Calculated properties

| Crystal | Space group | System | Method | Remark | Result |
|---|---|---|---|---|---|
| monoclinic WV$_3$SeTe$_7$ | No. 8 | O$_{i}^{×}$, 36-atom supercell | rVV10 | doubtful: it relaxed to a cell whose proportions differ from the given one's by over 8% | DOS within ~0.4 eV of E$_F$ 0.519 states/eV per atom; spin polarisation of the electronic states near the Fermi level -3.55 %; total spin moment per cell 7.956 μ_B; max. atomic spin moment m$_s$ 1.013 μ_B |
| tetragonal TiNbAl$_2$ | No. 119 | Si$_{Al}$ (site 1 of 2), 1 out of 18 | HSE06 | - | DOS within ~0.4 eV of E$_F$ 0.486 states/eV per atom |
| A15 Mo$_3$Al | No. 223 | Co$_{Mo}$, 4.17% Co doping | LDA | - | DOS within ~0.4 eV of E$_F$ 0.549 states/eV per atom |
| tetragonal Pt$_8$Sb | No. 139 | Va$_{Pt}^{×}$ (next to 11 Pt and 1 Sb), 27-atom supercell | HSE06 | - | DOS within ~0.4 eV of E$_F$ 0.709 states/eV per atom |